## Mo(110) whose terrace holds 3.6 I atoms per nm², etch step *MoI3 + *I → MoI4(g) (the Mo is an adatom, and takes I from the terrace), simulation cell with a 1.12 nm² cross-section parallel to the surface
r²SCAN+rVV10 results
remark: not checked against measurements
reaction barrier: 0.22 eV
energy barrier of the back reaction from the adsorbed products: 0.27 eV

## hydroxylated α-Al2O3(0001), with 15.3 bridging OH per nm², reaction (O)2AlEt* + H2O → (O)2Al(OH)* + C2H6 (co-reactant's ligand exchange; following O-H* + AlEt3 → O-AlEt2* + C2H6 and then O-H* + O-AlEt2* → (O)2AlEt* + C2H6; the grafted Al is bonded to one Al, two O and one OH of the surface), 1.37 nm² cell
ωB97M-V//r²SCAN+rVV10 results
remark: r2SCAN+rVV10 missed its lab check on barriers; a higher saddle may lie on the way; the saddle covers only a later part of the step
energy barrier measured from the adsorbed state: 0.86 eV
TS energy vs. separated reactants: 0.22 eV
reverse barrier height with respect to the products in their adsorbed state: 1.45 eV

## Cl-covered Si(001)-2×1, reaction SiCl2(g) + Cl* → SiCl3* (insertion in a surface bond) at a surface Si atom, cell cross-section 2.36 nm² parallel to the surface
RPBE//r²SCAN+rVV10 results
remark: not checked against measurements
energy barrier measured from the adsorbed state: 0.85 eV
TS energy vs. separated reactants: 1.00 eV
backward reaction barrier: 1.27 eV
effective energy barrier (largest climb from any state to any later state on the path): 1.00 eV

## Ge(100)-(2×1), with one H on each dimer atom, etch step (*Ge)2GeF2 + HF(g) + H2O(g) → (*Ge)GeF3 + *GeH + H2O(g) (HF breaking the Ge-Ge back bond, with H2O as the proton's relay; once the site has reacted with 1 HF), 1.28 nm² cell
r²SCAN+rVV10 results
remark: this method missed its lab check on barriers; a lower path may exist
activation energy Ea with respect to the adsorbed reactant state: 1.64 eV
ETS (relative to separated reactants): 0.61 eV
energy barrier for the back reaction from the adsorbed product complex: 1.11 eV

## non-crystalline SiO2 with 4.1 F atoms per square nanometre, ligand transfer F* + Hhfac → hfac* + HF, which hands hfac to a top Si atom (originally bonded to 3 O and 1 F), simulation cell with a 1.45 nm² cross-section parallel to the surface
RPBE//r²SCAN+rVV10 results
remark: r2SCAN+rVV10 missed its lab check on barriers; a lower path may exist; one patch of a glass that a learned potential made
energy barrier from the adsorbed state: 1.45 eV
ETS relative to the separated reactants: 1.78 eV
energy barrier of the back reaction from the adsorbed products: 0.35 eV
overall activation barrier including product desorption (maximum energy increase from any state to a subsequent one): 1.78 eV

## clean Ge(001)-2×1 whose outermost atomic layer is As, reaction 2 As (top layer) → As2(g) + a dimer vacancy (desorption of a group V dimer) at the two atoms of one dimer (bare As and bare As), cell cross-section 2.56 nm² parallel to the surface
HSE06-D3(BJ)//r²SCAN+rVV10 results
remark: not checked against measurements; for the first to leave a perfect terrace; no saddle was found
energy barrier: 5.69 eV

## anatase TiO2(001) hydroxylated to 4.7 terminal OH per nm², etch step HF(g) → F (on 1 Ti) + H (on 1 O) (HF splitting its H-F bond, starting over Ti and O), simulation cell with a 1.28 nm² cross-section parallel to the surface
rev-vdW-DF2//r²SCAN+rVV10 results
remark: not checked against measurements
energy barrier from the adsorbed state: 0.16 eV
ETS relative to the separated reactants: -0.12 eV
backward reaction barrier: 0.32 eV

## fluorinated β-Ga2O3(010), θ(F) = 11.6 nm⁻², ligand transfer F* + TiCl4 → Cl* + TiFCl3, which hands Cl to a top Ga atom (originally bonded to 3 F and 2 O; already with 1 Cl in place of as many F), simulation cell with a 1.37 nm² cross-section parallel to the surface
ωB97M-V//r²SCAN+rVV10 results
remark: r2SCAN+rVV10 missed its lab check on barriers; a higher saddle may lie on the way; a lower path may exist; the surface is metastable, as it has a lower form
energy barrier from the adsorbed state: 0.62 eV
ETS relative to the separated reactants: -0.63 eV
energy barrier of the back reaction from the adsorbed products: 0.82 eV

## a-SiBCN (8 at.% H, Si28B24N54C8H10 supercell), reaction B-C + NH3 → B-NH2 + H-C of one molecule with one B-C bond, for the bond that gave the lowest TS in the search
rev-vdW-DF2 on r²SCAN+rVV10 geometries results
remark: barely checked against measurements; the glass is a bond-switching model; this glass's gap and easiest reactions may be those of defects; probably about 0.2 eV too low, to judge by coupled cluster on molecules
energy barrier relative to the most stable pre-reaction complex at the bond: 1.24 eV

## clean (111) facet of Pt, reaction HfCpCl3 → C5H4Cl3Hf* + H* (by C-H scission; HfCpCl3 = trichloro(cyclopentadienyl)hafnium), cell footprint 1.07 nm²
RPBE//r²SCAN+rVV10 results
remark: r2SCAN+rVV10 missed its lab check on barriers; its electronic state is in doubt
reaction barrier from the adsorbed state: 0.84 eV
apparent activation energy relative to the separated reactants: 1.48 eV

## a-Si3N4 with 4.3 NH2/nm² and 4.3 NH/nm², reaction SiMe3(NHSiMe3) → hmds* + H* (by N-H scission, opening one of the surface's Si-N bonds; SiMe3(NHSiMe3) = hexamethyldisilazane), cell footprint 1.16 nm²
ωB97M-V//r²SCAN+rVV10 results
remark: r2SCAN+rVV10 missed its lab check on barriers; its edge-sharing tetrahedra may be unusually reactive; one patch of a glass that a learned potential made; the saddle covers only part of the step; the slab has a lower form
reaction barrier from the adsorbed state: 2.00 eV
apparent activation energy relative to the separated reactants: 1.10 eV

## Si0.5Ge0.5(100)(2×1) with two H per dimer (one on each atom), etch step (*Ge)2(*GeH)SiH + HF(g) → (*Ge)(*GeH)SiHF + *GeH (HF breaking the Si-Ge back bond), 1.22 nm² slab cell, reaction at the Si with starting bonds of 1.49 Å to H and 2.38, 2.39 and 2.45 Å to Ge, of which the 2.39 Å one is cleaved
r²SCAN+rVV10 results
remark: this method missed its lab check on barriers; one random arrangement of the alloy
activation energy Ea with respect to the adsorbed reactant state: 1.58 eV
ETS (relative to separated reactants): 1.34 eV
ΔE‡_rev: 1.82 eV
overall reaction barrier, taken as the greatest climb from any state to one after it: 1.58 eV

## bare W(110), reaction Hthd → C11H19O2* + H* (in which further bonds part too; Hthd = 2,2,6,6-tetramethyl-3,5-heptanedione (enol)), 1.48 nm² cell
rev-vdW-DF2//r²SCAN+rVV10 results
remark: r2SCAN+rVV10 missed its lab check on barriers
reaction barrier from the adsorbed state: 0.57 eV
apparent activation energy relative to the separated reactants: -2.11 eV

## pristine TiN(100), reaction phenol → OPh* + H* (by O-H scission, with the H going to the surface's N), cell footprint 1.16 nm²
r²SCAN+rVV10 results
remark: this method missed its lab check on barriers
reaction barrier from the adsorbed state: 0.14 eV
apparent activation energy relative to the separated reactants: -0.99 eV

## amorphous sp²-BN, reaction B-N + NH3 → B-NH2 + H-N of one molecule with one B-N bond, single typical site: bond length 1.47 Å, B under attack with 3 N neighbors, departing N with 3 B neighbors and angles to the bond of 110° and 122°
r²SCAN+rVV10 results
remark: barely checked against measurements; the glass is a bond-switching model; other bonds change too; probably about 0.2 eV too low, to judge by coupled cluster on molecules; includes the molecule's move from another atom, where it may react more easily; the attacked bond doesn't fully break
energy barrier relative to the most stable pre-reaction complex at the bond: 2.25 eV

## otherwise H-passivated Si(001)-2×1 surface, reaction Si2H6(g) → SiH3* + SiH3* (dissociative adsorption; SiH3 goes to the Si atom and SiH3 to the C atom) at the two atoms of one dimer (bare Si and bare C), cell cross-section 2.36 nm² parallel to the surface
r²SCAN+rVV10 results
remark: this method missed its lab check on barriers
energy barrier measured from the adsorbed state: 0.49 eV
TS energy vs. separated reactants: 0.03 eV
backward reaction barrier: 2.65 eV
effective energy barrier (largest climb from any state to any later state on the path): 0.49 eV